Simulation summary

1. breaking of the silicon-silicon bond in Si(SiH₃)F₂-SiH₃ (a molecular model of silicon) by liquid water, pure water, 3 explicit water molecules added, via the associative pathway: PBE0-D3(BJ)/SMD//B3LYP-D4 (remark: this method missed its lab check) G_rel of the reactant complex (RC) at 25 °C, with the infinitely separated reactants set to zero 21.3 kJ mol⁻¹, G_rel of the 1st TS (Si–O formation with 2-fold H transfer, 25 °C, separated reactants as reference) 45.3 kJ mol⁻¹, relative Gibbs energy of intermediate 1 (adduct, 25 °C, separated reactants = 0) 27.5 kJ mol⁻¹, ΔG(TS2, Si–Si cleavage) vs. separated reactants at 25 °C 77.0 kJ mol⁻¹, second-intermediate free energy referenced to the free reactants (bond broken, entering group bonded to the centre, 25 °C) 62.7 kJ mol⁻¹, Gibbs energy ΔG of the post-reactive complex relative to the reactants at infinite separation (25 °C) -85.8 kJ mol⁻¹
2. H₃PO₄-induced Si–C bond scission in Si(OH)₃–CH₃ (low-k OSG cluster model) in water, 3 additional explicit water molecules, 1 M etchant, dissociative pathway: ωB97M-V/SMD//B3LYP-D4 (remark: this method missed its lab check) G_rel of the reactant complex (RC) at 25 °C, with the infinitely separated reactants set to zero 18.0 kJ mol⁻¹, Gibbs energy of the first transition state relative to the separated reactants (Si-C breaks and 2 H transfers, 25 °C) 173.2 kJ/mol, G(intermediate) − G(separated reactants) at 25 °C (bond cleaved, no new bond in its place) 138.4 kJ mol⁻¹, ΔG(TS2) vs. separated reactants (Si–O formation, 4 H transfers, 25 °C) 151.1 kJ mol⁻¹, Gibbs energy ΔG of the post-reactive complex relative to the reactants at infinite separation (25 °C) -72.9 kJ mol⁻¹
3. acid hydrolysis of the Si–N bond in the SiCN cluster model Si(NH₂)₃-N(CH₃)₂ by aqueous H₃O⁺, 3 added explicit waters, c(etchant) = 1 mol/L, along the associative path: r2SCAN-D4/SMD//B3LYP-D4 (remark: this method missed its lab check) G_rel of the reactant complex (RC) at 25 °C, with the infinitely separated reactants set to zero -45.9 kJ mol⁻¹, ΔG‡(TS1) vs. separated reactants (Si–O formation, 25 °C) -17.7 kJ mol⁻¹, relative Gibbs energy of intermediate 1 (adduct, 25 °C, separated reactants = 0) -29.7 kJ mol⁻¹, ΔG‡ of TS2 (3 H transfers) measured from the separated reactants at 25 °C -27.2 kJ mol⁻¹, ΔG(separated reactants → adduct Int2) at 25 °C -100.8 kJ mol⁻¹, relative Gibbs energy of TS3 (Si-N scission and H transfer, 25 °C, separated reactants = 0) -63.6 kJ mol⁻¹
4. rupture of the Si–O bond of SiF₃-OSi(OH)₃ (a molecular model of SiO₂) by F⁻-assisted water attack in aqueous medium, 3 added explicit waters, c(etchant) = 1 mol/L, along the associative path: PBE0-D3(BJ)/SMD//B3LYP-D4 (remark: this method missed its lab check) G_rel of the reactant complex (RC) at 25 °C, with the infinitely separated reactants set to zero -1.0 kJ mol⁻¹, G_rel of the 1st TS (Si–O formation with 2-fold H transfer, 25 °C, separated reactants as reference) 24.4 kJ mol⁻¹, G_rel of the intermediate (adduct, 25 °C, separated reactants as reference) -29.4 kJ mol⁻¹, Gibbs energy ΔG of the post-reactive complex relative to the reactants at infinite separation (25 °C) -21.0 kJ mol⁻¹
5. Zr-O bond breaking by H₂O₂(aq), without O-O scission, in ZrO₂ modeled as a ZrF₃-OZr(OH)₃ cluster, 3 extra explicit H2O, [etchant] = 1 M, incoming ligand coordinates to the metal first: ωB97M-V/C-PCM//B3LYP-D4 (remark: this method missed its lab check; includes the metal's uptake of water; the metal may hold too few waters; forms with a further bridge, which can be much lower, were left out) G_rel of the reactant complex (RC) at 25 °C, with the infinitely separated reactants set to zero -84.3 kJ mol⁻¹, ΔG‡(TS1) vs. separated reactants (Zr–O formation, 25 °C) -45.9 kJ mol⁻¹, relative free energy ΔG of IM1 at 25 °C (bond still intact, new ligand other than water at the metal centre, separated reactants taken as zero) -93.2 kJ mol⁻¹, free energy of the hydrogen-transfer transition state TS2 with respect to the isolated reactants at 25 °C -90.0 kJ mol⁻¹, ΔG(IM2) relative to isolated reactants (bond unbroken, new metal-bound group other than H₂O, T = 25 °C) -131.8 kJ mol⁻¹, G(INT3) − G(separated reactants) at 25 °C with the bond intact and a new non-water group bound to the metal -137.8 kJ mol⁻¹
6. breaking of the Si–O bond in the SiO₂ model compound Si(OSiH₃)₂F-OSiH₃ by the HO₂⁻ ion (its O–O bond remaining unbroken) under aqueous conditions, 3 added explicit waters, c(etchant) = 1 mol/L, along the associative path: LC-ωPBE-D3(BJ)/SMD//B3LYP-D4 (remark: this method missed its lab check) G_rel of the reactant complex (RC) at 25 °C, with the infinitely separated reactants set to zero 26.6 kJ mol⁻¹, ΔG‡(TS1) vs. separated reactants (Si–O formation, 25 °C) 33.9 kJ mol⁻¹, G_rel of the intermediate (adduct, 25 °C, separated reactants as reference) -13.3 kJ mol⁻¹, ΔG(TS2, Si–O cleavage + H transfer) vs. separated reactants at 25 °C 52.4 kJ mol⁻¹, Gibbs energy ΔG of the post-reactive complex relative to the reactants at infinite separation (25 °C) -8.9 kJ mol⁻¹
7. HF₂⁻-induced splitting of B(OH)₂-NHSiH₃ (SiBN model cluster) at its B–N bond under aqueous conditions, 3 added explicit waters, c(etchant) = 1 mol/L, along the associative path: PBE0-D3(BJ)/SMD//B3LYP-D4 (remark: this method missed its lab check) G_rel of the reactant complex (RC) at 25 °C, with the infinitely separated reactants set to zero 18.7 kJ mol⁻¹, first transition-state free energy with respect to infinitely separated reactants (boron–fluorine bond formation and hydrogen transfer, 25 °C) 71.9 kJ mol⁻¹, relative Gibbs energy of intermediate 1 (adduct, 25 °C, separated reactants = 0) 41.9 kJ mol⁻¹, ΔG‡ of TS2 (2 H transfers) measured from the separated reactants at 25 °C 56.6 kJ mol⁻¹, ΔG(separated reactants → adduct Int2) at 25 °C 8.1 kJ mol⁻¹, G(TS3, B-N breaking) − ΣG(isolated reactants) at 25 °C 29.9 kJ mol⁻¹
8. breaking of the Si-C bond in a cluster model of SiC or SiCO, Si(OH)₃-CH₂SiH₃, through acid hydrolysis with H₃O⁺ in water, 2 additional explicit water molecules, 1 M etchant, dissociative pathway: r2SCAN-D4/SMD//B3LYP-D4 (remark: this method missed its lab check; probably too high, as the hydronium must stay beside the bond) G_rel of the reactant complex (RC) at 25 °C, with the infinitely separated reactants set to zero 22.5 kJ mol⁻¹, Gibbs free energy of the first transition state (H transfer) relative to the separated reactants at 25 °C 135.8 kJ mol⁻¹, G(INT1) − G(separated reactants) at 25 °C with the bond intact 113.6 kJ mol⁻¹, ΔG(INT2) vs. separated reactants (bond broken, site left vacant, 25 °C) 88.5 kJ mol⁻¹, Gibbs energy of the third activated complex (Si-O bond forming) minus the summed Gibbs energies of the individual reactants at 25 °C 105.6 kJ mol⁻¹, Gibbs energy ΔG of the post-reactive complex relative to the reactants at infinite separation (25 °C) -56.3 kJ mol⁻¹
9. two-HF pathway for Zr–O cleavage in the Zr(OH)₃-OZr(OH)₃ model of ZrO₂ in aqueous solution, explicit solvation by 3 extra waters, 1 molar etchant in preassociated form, bond from metal to entering group formed first: ωB97M-V/C-PCM//B3LYP-D4 (remark: this method missed its lab check; includes the metal's uptake of water; the metal may hold too few waters; forms with a further bridge, which can be much lower, were left out) G_rel of the reactant complex (RC) at 25 °C, with the infinitely separated reactants set to zero -101.1 kJ mol⁻¹, first transition-state free energy with respect to infinitely separated reactants (zirconium–fluorine bond formation and hydrogen transfer, 25 °C) -96.6 kJ mol⁻¹, relative free energy ΔG of IM1 at 25 °C (bond still intact, new ligand other than water at the metal centre, separated reactants taken as zero) -181.0 kJ mol⁻¹, ΔG(TS2) vs. separated reactants (Zr–F formation, 2 H transfers, 25 °C) -138.2 kJ mol⁻¹, ΔG(IM2) relative to isolated reactants (bond unbroken, new metal-bound group other than H₂O, T = 25 °C) -231.8 kJ mol⁻¹, Gibbs free energy change at 25 °C from the separated reactants to the third transition state (2 H transfers) -167.4 kJ mol⁻¹
10. oxidation by aqueous HOCl of the Si–Si bond in silicon modeled as a SiH(SiH₃)₂–SiH₃ cluster, microsolvated by 3 additional waters, 1 mol/L etchant, concerted oxidation: ωB97M-V/C-PCM//B3LYP-D4 (remark: this method missed its lab check) G_rel of the reactant complex (RC) at 25 °C, with the infinitely separated reactants set to zero 32.6 kJ mol⁻¹, Gibbs energy of the transition state relative to the separated reactants (2 Si-O bonds form, Si-Si breaks and O-Cl breaks, 25 °C) 119.3 kJ/mol, Gibbs energy ΔG of the post-reactive complex relative to the reactants at infinite separation (25 °C) -378.0 kJ mol⁻¹
11. oxidation of the Si–H bond in the SiGe cluster model Si(GeH₃)₂(SiH₃)–H by H₂O₂ in aqueous solution, with 3 extra water molecules treated explicitly, 1 mol L⁻¹ etchant, oxidation via a multistep mechanism: PBE0-D3(BJ)/SMD//B3LYP-D4 (remark: this method missed its lab check) G_rel of the reactant complex (RC) at 25 °C, with the infinitely separated reactants set to zero 29.2 kJ mol⁻¹, G_rel of the intermediate (adduct, 25 °C, separated reactants as reference) 101.6 kJ mol⁻¹, ΔG(TS2) vs. separated reactants (H–O forming, Si–H and O–O breaking, 25 °C) 130.5 kJ mol⁻¹, Gibbs energy ΔG of the post-reactive complex relative to the reactants at infinite separation (25 °C) -381.8 kJ mol⁻¹
12. the aqueous cleavage of the Al-O bond of Al(OH)2(H2O)-OSi(OH)3 (a cluster model of a silicate of Al) by HF2⁻, 3 further explicit waters, etchant at 1 mol/L, a path on which the metal first binds the new group: r2SCAN-D4/SMD//B3LYP-D4 (remark: this method missed its lab check; includes the metal's uptake of water; the metal may hold too few waters; forms with a further bridge, which can be much lower, were left out) G_rel of the reactant complex (RC) at 25 °C, with the infinitely separated reactants set to zero -30.5 kJ mol⁻¹, first transition-state free energy with respect to infinitely separated reactants (aluminum–fluorine bond formation and hydrogen transfer, 25 °C) -7.5 kJ mol⁻¹, relative free energy ΔG of IM1 at 25 °C (bond still intact, new ligand other than water at the metal centre, separated reactants taken as zero) -63.3 kJ mol⁻¹, Gibbs energy at 25 °C of the second transition state, where the aluminum–fluorine bond forms, referenced to infinitely separated reactants -37.6 kJ mol⁻¹, ΔG(IM2) relative to isolated reactants (bond unbroken, new metal-bound group other than H₂O, T = 25 °C) -93.8 kJ mol⁻¹, Gibbs free energy change at 25 °C from the separated reactants to the third transition state (3 H transfers) -47.3 kJ mol⁻¹